Crystal, Symmetry, System, Functional, Lowest ω_opt(Γ) (< 0 if imaginary) [cm-1]
Cs₃RbAu₂P₂, "Pm, No. 6", "+3% biaxial strain parallel to (001), zero out-of-plane strain", GGA-PBEsol, 23.66